Relaxed structures from a DFT study of SiMe3Cl adsorbed on bare Ag(111)

They can include metastable forms and reference structures, such as a clean host or a free molecule. Learned potentials proposed many of the starting structures, and made any amorphous part.

A slab (Ag64C3ClH9Si), relaxed in r2SCAN+rVV10 with the first 32 atoms held:
78
Lattice="11.5303 0 0 -5.7651 9.9855 0 0 0 28" pbc="T T F"
Ag 0 1.664 5
Ag 2.883 1.664 5
Ag 5.765 1.664 5
Ag 8.648 1.664 5
Ag -1.441 4.161 5
Ag 1.441 4.161 5
Ag 4.324 4.161 5
Ag 7.206 4.161 5
Ag -2.883 6.657 5
Ag 0 6.657 5
Ag 2.883 6.657 5
Ag 5.765 6.657 5
Ag -4.324 9.153 5
Ag -1.441 9.153 5
Ag 1.441 9.153 5
Ag 4.324 9.153 5
Ag 1.441 0.832 7.354
Ag 4.324 0.832 7.354
Ag 7.206 0.832 7.354
Ag 10.089 0.832 7.354
Ag 0 3.329 7.354
Ag 2.883 3.329 7.354
Ag 5.765 3.329 7.354
Ag 8.648 3.329 7.354
Ag -1.441 5.825 7.354
Ag 1.441 5.825 7.354
Ag 4.324 5.825 7.354
Ag 7.206 5.825 7.354
Ag -2.883 8.321 7.354
Ag 0 8.321 7.354
Ag 2.883 8.321 7.354
Ag 5.765 8.321 7.354
Ag 2.855 0.015 9.686
Ag 5.741 0.015 9.69
Ag 8.625 0.015 9.688
Ag 11.505 0.013 9.689
Ag 1.417 2.507 9.683
Ag 4.299 2.51 9.69
Ag 7.181 2.511 9.692
Ag 10.064 2.508 9.686
Ag -0.026 5.013 9.696
Ag 2.861 5.008 9.683
Ag 5.741 5.008 9.69
Ag 8.621 5.008 9.689
Ag -1.464 7.503 9.699
Ag 1.412 7.503 9.699
Ag 4.302 7.505 9.687
Ag 7.18 7.506 9.688
Ag -0.027 1.677 12.031
Ag 2.853 1.682 12.037
Ag 5.737 1.683 12.037
Ag 8.621 1.68 12.036
Ag -1.476 4.17 12.019
Ag 1.42 4.168 12.009
Ag 4.299 4.175 12.032
Ag 7.176 4.176 12.037
Ag -2.923 6.671 12.026
Ag -0.025 6.669 12.05
Ag 2.866 6.674 12.02
Ag 5.737 6.674 12.037
Ag -4.353 9.17 12.034
Ag -1.476 9.184 12.019
Ag 1.418 9.179 12.026
Ag 4.298 9.169 12.036
H -0.14 3.723 14.574
H 2.512 5.24 14.578
Cl -0.299 7.086 14.935
C -0.302 3.972 15.629
C 2.376 5.498 15.634
H -1.379 4.05 15.793
H 2.859 6.463 15.807
Si 0.575 5.544 16.077
H 0.078 3.137 16.225
H 2.899 4.741 16.227
C 0.3 6.02 17.852
H -0.765 6.1 18.077
H 0.769 6.978 18.08
H 0.73 5.265 18.515

A slab (Ag64C3ClH9Si), relaxed in r2SCAN+rVV10 with the first 32 atoms held:
78
Lattice="11.5303 0 0 -5.7651 9.9855 0 0 0 28" pbc="T T F"
Ag 0 1.664 5
Ag 2.883 1.664 5
Ag 5.765 1.664 5
Ag 8.648 1.664 5
Ag -1.441 4.161 5
Ag 1.441 4.161 5
Ag 4.324 4.161 5
Ag 7.206 4.161 5
Ag -2.883 6.657 5
Ag 0 6.657 5
Ag 2.883 6.657 5
Ag 5.765 6.657 5
Ag -4.324 9.153 5
Ag -1.441 9.153 5
Ag 1.441 9.153 5
Ag 4.324 9.153 5
Ag 1.441 0.832 7.354
Ag 4.324 0.832 7.354
Ag 7.206 0.832 7.354
Ag 10.089 0.832 7.354
Ag 0 3.329 7.354
Ag 2.883 3.329 7.354
Ag 5.765 3.329 7.354
Ag 8.648 3.329 7.354
Ag -1.441 5.825 7.354
Ag 1.441 5.825 7.354
Ag 4.324 5.825 7.354
Ag 7.206 5.825 7.354
Ag -2.883 8.321 7.354
Ag 0 8.321 7.354
Ag 2.883 8.321 7.354
Ag 5.765 8.321 7.354
Ag 2.86 0.017 9.683
Ag 5.744 0.016 9.687
Ag 8.622 0.015 9.689
Ag 11.502 0.016 9.683
Ag 1.416 2.512 9.689
Ag 4.3 2.511 9.691
Ag 7.183 2.51 9.688
Ag 10.064 2.509 9.686
Ag -0.023 5.007 9.69
Ag 2.858 5.007 9.691
Ag 5.74 5.005 9.689
Ag 8.623 5.01 9.7
Ag -1.469 7.5 9.698
Ag 1.418 7.504 9.687
Ag 4.298 7.505 9.686
Ag 7.186 7.5 9.696
Ag -0.026 1.679 12.036
Ag 2.854 1.685 12.032
Ag 5.738 1.681 12.036
Ag 8.622 1.679 12.034
Ag -1.46 4.165 12.021
Ag 1.417 4.176 12.036
Ag 4.295 4.177 12.037
Ag 7.173 4.169 12.027
Ag -0.016 6.673 12.027
Ag 2.856 6.674 12.037
Ag 5.727 6.671 12.021
Ag -4.355 9.181 12.009
Ag -1.463 9.177 12.018
Ag 1.416 9.17 12.035
Ag 4.294 9.171 12.029
Ag -2.911 6.678 12.052
H 6.222 8.468 14.552
H -2.473 9.612 14.565
Cl -2.785 6.258 14.955
C 6.315 8.214 15.614
C -2.347 9.347 15.621
H 5.699 7.331 15.799
H -1.293 9.115 15.785
Si -3.442 7.92 16.073
H 3.164 0.245 16.213
H 5.901 9.049 16.188
C -3.256 7.429 17.856
H 7.667 6.552 18.088
H -2.217 7.196 18.094
H -3.578 8.246 18.507

A slab (Ag64C3ClH9Si), relaxed in r2SCAN+rVV10 with the first 32 atoms held:
78
Lattice="11.5303 0 0 -5.7651 9.9855 0 0 0 28" pbc="T T F"
Ag 0 1.664 5
Ag 2.883 1.664 5
Ag 5.765 1.664 5
Ag 8.648 1.664 5
Ag -1.441 4.161 5
Ag 1.441 4.161 5
Ag 4.324 4.161 5
Ag 7.206 4.161 5
Ag -2.883 6.657 5
Ag 0 6.657 5
Ag 2.883 6.657 5
Ag 5.765 6.657 5
Ag -4.324 9.153 5
Ag -1.441 9.153 5
Ag 1.441 9.153 5
Ag 4.324 9.153 5
Ag 1.441 0.832 7.354
Ag 4.324 0.832 7.354
Ag 7.206 0.832 7.354
Ag 10.089 0.832 7.354
Ag 0 3.329 7.354
Ag 2.883 3.329 7.354
Ag 5.765 3.329 7.354
Ag 8.648 3.329 7.354
Ag -1.441 5.825 7.354
Ag 1.441 5.825 7.354
Ag 4.324 5.825 7.354
Ag 7.206 5.825 7.354
Ag -2.883 8.321 7.354
Ag 0 8.321 7.354
Ag 2.883 8.321 7.354
Ag 5.765 8.321 7.354
Ag 2.862 0.013 9.698
Ag 5.738 0.013 9.7
Ag 8.625 0.015 9.688
Ag 11.504 0.016 9.687
Ag 1.416 2.51 9.687
Ag 4.299 2.511 9.69
Ag 7.185 2.51 9.686
Ag 10.066 2.509 9.688
Ag -0.024 5.004 9.685
Ag 2.858 5.007 9.691
Ag 5.741 5.006 9.691
Ag 8.624 5.002 9.683
Ag -1.464 7.509 9.695
Ag 1.42 7.503 9.688
Ag 4.299 7.504 9.69
Ag 7.179 7.504 9.684
Ag -0.028 1.68 12.034
Ag 2.851 1.69 12.026
Ag 5.745 1.692 12.02
Ag 8.623 1.679 12.034
Ag -1.468 4.172 12.03
Ag 1.414 4.176 12.036
Ag 4.296 4.179 12.037
Ag 7.181 4.177 12.035
Ag -2.914 6.663 12.008
Ag -0.019 6.665 12.017
Ag 2.858 6.671 12.036
Ag 5.734 6.671 12.033
Ag -4.361 9.169 12.021
Ag 1.426 9.167 12.026
Ag 4.298 9.169 12.037
Ag -1.47 9.164 12.051
H -1.138 6.227 14.542
H -3.916 7.492 14.571
Cl -1.291 9.59 14.947
C -0.99 6.481 15.598
C -3.801 7.746 15.631
H 0.076 6.661 15.753
H -4.371 8.659 15.817
Si -2.011 7.957 16.069
H -1.281 5.607 16.188
H 7.282 6.937 16.214
C -1.774 8.433 17.849
H -0.72 8.608 18.072
H -2.328 9.341 18.091
H -2.131 7.633 18.503

A slab (Ag64C3ClH9Si), relaxed in r2SCAN+rVV10 with the first 32 atoms held:
78
Lattice="11.5303 0 0 -5.7651 9.9855 0 0 0 28" pbc="T T F"
Ag 0 1.664 5
Ag 2.883 1.664 5
Ag 5.765 1.664 5
Ag 8.648 1.664 5
Ag -1.441 4.161 5
Ag 1.441 4.161 5
Ag 4.324 4.161 5
Ag 7.206 4.161 5
Ag -2.883 6.657 5
Ag 0 6.657 5
Ag 2.883 6.657 5
Ag 5.765 6.657 5
Ag -4.324 9.153 5
Ag -1.441 9.153 5
Ag 1.441 9.153 5
Ag 4.324 9.153 5
Ag 1.441 0.832 7.354
Ag 4.324 0.832 7.354
Ag 7.206 0.832 7.354
Ag 10.089 0.832 7.354
Ag 0 3.329 7.354
Ag 2.883 3.329 7.354
Ag 5.765 3.329 7.354
Ag 8.648 3.329 7.354
Ag -1.441 5.825 7.354
Ag 1.441 5.825 7.354
Ag 4.324 5.825 7.354
Ag 7.206 5.825 7.354
Ag -2.883 8.321 7.354
Ag 0 8.321 7.354
Ag 2.883 8.321 7.354
Ag 5.765 8.321 7.354
Ag 2.857 0.015 9.688
Ag 5.741 0.015 9.69
Ag 8.626 0.014 9.688
Ag 11.507 0.014 9.69
Ag 1.418 2.508 9.686
Ag 4.3 2.51 9.691
Ag 7.182 2.51 9.691
Ag 10.066 2.506 9.685
Ag -0.022 5.012 9.697
Ag 2.86 5.006 9.689
Ag 5.74 5.007 9.69
Ag 8.621 5.006 9.682
Ag -1.46 7.503 9.697
Ag 1.415 7.502 9.7
Ag 4.301 7.505 9.687
Ag 7.18 7.506 9.685
Ag -0.025 1.678 12.032
Ag 2.855 1.679 12.037
Ag 5.738 1.682 12.037
Ag 8.622 1.682 12.035
Ag -1.475 4.17 12.012
Ag 1.421 4.167 12.024
Ag 4.3 4.175 12.036
Ag 7.177 4.176 12.033
Ag -2.919 6.671 12.012
Ag 2.87 6.671 12.023
Ag 5.74 6.673 12.034
Ag -4.351 9.17 12.035
Ag -1.472 9.179 12.027
Ag 1.419 9.181 12.024
Ag 4.299 9.169 12.034
Ag -0.03 6.669 12.051
H -1.026 3.838 14.622
H -2.898 6.259 14.595
Cl 0.413 6.879 14.943
C -2.669 6.475 15.645
C -0.798 4.021 15.678
H -2.729 7.557 15.784
H 0.222 3.675 15.86
Si -0.995 5.818 16.098
H -1.48 3.409 16.274
H -3.448 6.007 16.254
C -0.561 6.171 17.87
H 0.452 5.838 18.101
H -0.625 7.239 18.085
H -1.251 5.649 18.537

A slab (Ag64C3ClH9Si), relaxed in rev-vdW-DF2 with the first 32 atoms held:
78
Lattice="11.6167 0 0 -5.8084 10.0604 0 0 0 28.21" pbc="T T F"
Ag 0 1.676 5.037
Ag 2.905 1.676 5.037
Ag 5.808 1.676 5.037
Ag 8.713 1.676 5.037
Ag -1.452 4.192 5.037
Ag 1.452 4.192 5.037
Ag 4.356 4.192 5.037
Ag 7.26 4.192 5.037
Ag -2.905 6.707 5.037
Ag 0 6.707 5.037
Ag 2.905 6.707 5.037
Ag 5.808 6.707 5.037
Ag -4.356 9.222 5.037
Ag -1.452 9.222 5.037
Ag 1.452 9.222 5.037
Ag 4.356 9.222 5.037
Ag 1.452 0.838 7.409
Ag 4.356 0.838 7.409
Ag 7.26 0.838 7.409
Ag 10.165 0.838 7.409
Ag 0 3.354 7.409
Ag 2.905 3.354 7.409
Ag 5.808 3.354 7.409
Ag 8.713 3.354 7.409
Ag -1.452 5.869 7.409
Ag 1.452 5.869 7.409
Ag 4.356 5.869 7.409
Ag 7.26 5.869 7.409
Ag -2.905 8.383 7.409
Ag 0 8.383 7.409
Ag 2.905 8.383 7.409
Ag 5.808 8.383 7.409
Ag 2.88 0.013 9.759
Ag 5.786 0.014 9.762
Ag 8.692 0.013 9.761
Ag 11.594 0.012 9.762
Ag 1.43 2.524 9.755
Ag 4.334 2.527 9.762
Ag 7.238 2.529 9.764
Ag 10.142 2.525 9.759
Ag -0.024 5.049 9.766
Ag 2.885 5.044 9.755
Ag 5.787 5.044 9.762
Ag 8.688 5.044 9.761
Ag -1.472 7.557 9.772
Ag 1.426 7.558 9.77
Ag 4.336 7.56 9.759
Ag 7.237 7.56 9.761
Ag -0.023 1.689 12.123
Ag 2.878 1.692 12.128
Ag 5.783 1.693 12.129
Ag 8.689 1.691 12.127
Ag -1.481 4.2 12.109
Ag 1.433 4.197 12.099
Ag 4.335 4.205 12.122
Ag 7.235 4.206 12.129
Ag -2.937 6.72 12.12
Ag -0.023 6.716 12.146
Ag 2.89 6.721 12.111
Ag 5.784 6.721 12.129
Ag -4.382 9.237 12.126
Ag -1.481 9.246 12.114
Ag 1.432 9.244 12.118
Ag 4.333 9.236 12.127
H -0.562 3.796 14.8
H 2.365 4.803 14.757
Cl -0.078 7.135 15.133
C 2.287 5.078 15.822
C -0.642 4.065 15.867
H 2.947 5.941 15.996
H -1.688 4.337 16.071
Si 0.522 5.461 16.286
H 2.665 4.228 16.414
H -0.395 3.168 16.457
C 0.367 5.998 18.07
H -0.668 6.279 18.31
H 1.015 6.861 18.279
H 0.664 5.176 18.74

A slab (Ag64C3ClH9Si), relaxed in vdW-DF2 with the first 32 atoms held:
78
Lattice="12.2405 0 0 -6.1203 10.6006 0 0 0 29.7248" pbc="T T F"
Ag 0 1.767 5.308
Ag 3.061 1.767 5.308
Ag 6.12 1.767 5.308
Ag 9.181 1.767 5.308
Ag -1.53 4.417 5.308
Ag 1.53 4.417 5.308
Ag 4.59 4.417 5.308
Ag 7.65 4.417 5.308
Ag -3.061 7.067 5.308
Ag 0 7.067 5.308
Ag 3.061 7.067 5.308
Ag 6.12 7.067 5.308
Ag -4.59 9.717 5.308
Ag -1.53 9.717 5.308
Ag 1.53 9.717 5.308
Ag 4.59 9.717 5.308
Ag 1.53 0.883 7.807
Ag 4.59 0.883 7.807
Ag 7.65 0.883 7.807
Ag 10.71 0.883 7.807
Ag 0 3.534 7.807
Ag 3.061 3.534 7.807
Ag 6.12 3.534 7.807
Ag 9.181 3.534 7.807
Ag -1.53 6.184 7.807
Ag 1.53 6.184 7.807
Ag 4.59 6.184 7.807
Ag 7.65 6.184 7.807
Ag -3.061 8.834 7.807
Ag 0 8.834 7.807
Ag 3.061 8.834 7.807
Ag 6.12 8.834 7.807
Ag 3.049 0.008 10.288
Ag 6.112 0.009 10.29
Ag 9.176 0.008 10.288
Ag 12.233 0.006 10.293
Ag 1.522 2.653 10.285
Ag 4.582 2.657 10.293
Ag 7.642 2.658 10.293
Ag 10.703 2.653 10.286
Ag -0.008 5.311 10.291
Ag 3.056 5.307 10.286
Ag 6.112 5.308 10.292
Ag 9.169 5.307 10.287
Ag -1.537 7.958 10.297
Ag 1.522 7.958 10.297
Ag 4.585 7.959 10.289
Ag 7.64 7.96 10.289
Ag -0.003 1.773 12.805
Ag 3.054 1.774 12.806
Ag 6.115 1.776 12.806
Ag 9.179 1.776 12.804
Ag -1.537 4.419 12.779
Ag 1.531 4.417 12.776
Ag 4.587 4.423 12.806
Ag 7.644 4.424 12.805
Ag -3.073 7.074 12.793
Ag -0.004 7.072 12.799
Ag 3.067 7.073 12.791
Ag 6.117 7.074 12.809
Ag -4.595 9.725 12.806
Ag -1.54 9.734 12.79
Ag 1.532 9.736 12.787
Ag 4.588 9.724 12.806
H 1.519 4.508 15.652
H -1.597 4.688 15.661
Cl 0.134 7.61 16.068
C 1.535 4.761 16.716
C -1.58 4.944 16.725
H 2.466 5.296 16.92
H -2.441 5.584 16.93
Si 0.033 5.792 17.189
H 1.547 3.824 17.282
H -1.701 4.016 17.293
C 0.069 6.287 19.005
H 0.986 6.829 19.247
H -0.779 6.927 19.256
H 0.023 5.397 19.641
